| crystal | space group | functional | E_f [eV/atom] |
|---|---|---|---|
| AcTe2S | Cmcm | r2SCAN+rVV10 | -1.52 |
| AgNaSe | P4/nmm | HSEsol | -0.73 |